DFT results

Compound; Symmetry; Method; Theoretical E_g [eV]
C₁₀H₈N₂O₄Zn; P1̄; HSE06; 3.87
BaSn₂GeBr₈; P2/m; HSE06; 2.36
Na₂Si₃O₇; P2₁/c; HSE06; 6.14
BiMgO(PO4); P21/c; HSE06; 5.36
NbRhGe; F-43m; r2SCAN; 0.89
Ca₆EuO(PO₄)₄; R3̄m; HSE06; 3.90
InCrCl₆; C2; HSE06; 4.20
HfZr₂Bi₃; Cmcm; r2SCAN+rVV10; 0.00